{"formula": "thermal ALD of Mo on Mo(110) from Mo(CH2CHCH2)Cp(CO)2, then O3, then H2", "case": "doses: 10 Pa for 2 s then 100 Pa for 10 s then 100 Pa for 10 s, with 5 s purges", "xc": "a mean-field microkinetic model on rev-vdW-DF2 (worse than guessing on published processes)", "remark": "this model missed its lab check; the precursor already loosens a ligand as it lands; the model has no sink for the precursor's carbon, so any that stays limits growth; saturation is unsure, as dense layers rebuild the surface; self-limited growth, with solid MoO2 favoured", "net areal density of Mo atoms added per cycle at 200 °C [atoms/nm²]": 1.5, "net areal density of Mo atoms added per cycle at 300 °C [atoms/nm²]": 1.3}